Computed values

## monoclinic VFe2S4 [Pm, no. 6]
LDA results
density of states within about 0.4 eV of the Fermi energy: 0.680 states/eV per atom

## rhombohedral Co5Pt2Pd [R3m, no. 160], point defect Ni_Pt (site 1 of 2), 12.5% Ni substitution
r²SCAN results
density of states within about 0.4 eV of the Fermi energy: 0.877 states/eV per atom
electron spin polarization in an energy window around EF: -67.10 %
total spin magnetic moment of the cell: 41.65 μB
max. atomic spin moment ms: 2.100 μB

## triclinic BeSn2ZnTe4 [P-1, no. 2]
vdW-DF2 results
density of states within about 0.4 eV of the Fermi energy: 0.276 states/eV per atom

## Zr2Al2Si2C5 [R-3m], neutral Al-on-Zr antisite, 33-atom cell
r²SCAN results
density of states within about 0.4 eV of the Fermi energy: 0.100 states/eV per atom

## Sc3ZrSb2 [P-4m2], neutral Sc-on-Zr antisite, 24-atom cell
r²SCAN results
density of states within about 0.4 eV of the Fermi energy: 0.770 states/eV per atom

## hexagonal Co2Al5 [P6_3/mmc, no. 194], point defect Re_Co (12-fold site), on 1 of 8 sublattice sites
GGA-PBEsol results
density of states within about 0.4 eV of the Fermi energy: 0.389 states/eV per atom

## orthorhombic Ir3Co [Pmmm, no. 47]
r²SCAN+rVV10 results
density of states within about 0.4 eV of the Fermi energy: 0.963 states/eV per atom
electron spin polarization in an energy window around EF: -10.37 %
max. atomic spin moment ms: 1.860 μB

## tetragonal Pt12AuSb3 [P4/mmm, no. 123], neutral point defect V_Pt (site 1 of 5), supercell size: 32 atoms
OFR2 results
density of states within about 0.4 eV of the Fermi energy: 0.497 states/eV per atom

## VZnPt7 [Imm2]
HSE06 results
density of states within about 0.4 eV of the Fermi energy: 0.496 states/eV per atom
mixing energy relative to VZn8 and VPt8 in the I4/mmm structure: -148.4 meV/atom

## ZrZnInAl [Pmmm]
LDA results
density of states within about 0.4 eV of the Fermi energy: 0.289 states/eV per atom

## monoclinic LaFe4Al8 [C2/m, no. 12], point defect Zn_Al (10-fold site), on 1 of 16 sublattice sites
vdW-DF-C09 results
density of states within about 0.4 eV of the Fermi energy: 0.642 states/eV per atom
electron spin polarization in an energy window around EF: -31.42 %
total spin magnetic moment of the cell: 11.77 μB
max. atomic spin moment ms: 1.569 μB

## Ta2RuCo5 [Cmmm], Nb substituting for Ta, 1 in 8
r²SCAN results
density of states within about 0.4 eV of the Fermi energy: 0.922 states/eV per atom

## hexagonal Zr5CoPb3 [P6_3/mcm, no. 193], point defect Cu_Co, on 1 of 4 sublattice sites
GGA-PBEsol results
density of states within about 0.4 eV of the Fermi energy: 0.868 states/eV per atom

## tetragonal MnAgZn [P4/nmm, no. 129], neutral point defect V_Zn, supercell size: 24 atoms
HISS results
density of states within about 0.4 eV of the Fermi energy: 0.275 states/eV per atom
electron spin polarization in an energy window around EF: -23.95 %
total spin magnetic moment of the cell: 30.23 μB
max. atomic spin moment ms: 3.917 μB

## orthorhombic UFe2B6 [Immm, no. 71], point defect Se_B (3-fold site), on 1 of 18 sublattice sites
TM results
density of states within about 0.4 eV of the Fermi energy: 0.676 states/eV per atom
electron spin polarization in an energy window around EF: 22.93 %
total spin magnetic moment of the cell: 6.722 μB
max. atomic spin moment ms: 1.609 μB

## GeSi7C7Sn [P3m1], Ga substituting for Si (site 4 of 7), 1 in 21
r²SCAN-L results
density of states within about 0.4 eV of the Fermi energy: 0.068 states/eV per atom

## tetragonal Mg2PdZn5 [I4/mmm, no. 139], neutral point defect V_Pd, supercell size: 32 atoms
GGA-PBEsol results
density of states within about 0.4 eV of the Fermi energy: 0.317 states/eV per atom

## monoclinic Ti5Ta3C4 [Cm, no. 8]
r²SCAN+SOC results
density of states within about 0.4 eV of the Fermi energy: 0.583 states/eV per atom

## tetragonal BaMgGa [P4/nmm, no. 129]
PBEsol+D3(BJ) results
density of states within about 0.4 eV of the Fermi energy: 0.750 states/eV per atom

## tetragonal Mn2CoZn [P4mm, no. 99]
GGA-PBEsol results
remark: doubtful
density of states within about 0.4 eV of the Fermi energy: 1.053 states/eV per atom
electron spin polarization in an energy window around EF: 42.30 %
max. atomic spin moment ms: 2.226 μB

## Ti3C2As [P63/mmc], neutral C vacancy, 48-atom cell
r²SCAN+D3(BJ) results
density of states within about 0.4 eV of the Fermi energy: 0.436 states/eV per atom

## tetragonal TaCuAl6 [P4/mmm, no. 123], neutral point defect Al_Ta, supercell size: 32 atoms
r²SCAN-L results
density of states within about 0.4 eV of the Fermi energy: 0.447 states/eV per atom

## tetragonal ordered Hf0.5Zr0.5Ir3 [P4/mmm, no. 123], point defect W_Zr, on 1 of 4 sublattice sites
HISS results
density of states within about 0.4 eV of the Fermi energy: 0.353 states/eV per atom

## tetragonal W2FeB2 [P4/mbm, no. 127]
TM results
density of states within about 0.4 eV of the Fermi energy: 0.448 states/eV per atom
electron spin polarization in an energy window around EF: -18.98 %
max. atomic spin moment ms: 1.655 μB

## tetragonal ordered YNi2Sn0.5Ge1.5 [P-4m2, no. 115]
HISS results
density of states within about 0.4 eV of the Fermi energy: 0.360 states/eV per atom

## orthorhombic Mg4Pd9AuP4 [Cmmm, no. 65], middle dopant pair
HSEsol results
density of states within about 0.4 eV of the Fermi energy: 0.183 states/eV per atom

## trigonal Pt2Al3 [P-3m1, no. 164], point defect Zn_Pt, 8.33% Zn substitution
LDA results
density of states within about 0.4 eV of the Fermi energy: 0.188 states/eV per atom

## cubic Pd3In [Pm-3m, no. 221], point defect Cu_In, 12.5% Cu substitution
r²SCAN results
density of states within about 0.4 eV of the Fermi energy: 0.763 states/eV per atom

## epsilon-nickel nitride, point defect Mg_Ni, on 1 of 18 sublattice sites
LDA results
density of states within about 0.4 eV of the Fermi energy: 0.613 states/eV per atom

## orthorhombic lead(IV) oxide [Pnma, no. 62], point defect Hf_Pb, on 1 of 8 sublattice sites
HSE12s results
remark: doubtful: the average over energy may be far from the value at the Fermi level itself, and can even change the other way
density of states within about 0.4 eV of the Fermi energy: 0.011 states/eV per atom

## In4SbSe3 [I4/mmm], neutral Sb-on-Se antisite (site 2 of 2), 32-atom cell
WC results
density of states within about 0.4 eV of the Fermi energy: 0.315 states/eV per atom

## HfMoS2TeSe [Imm2]
r²SCAN results
density of states within about 0.4 eV of the Fermi energy: 0.537 states/eV per atom
mixing energy relative to Hf2S2TeSe and Mo2S2TeSe in the Imm2 structure: 102.4 meV/atom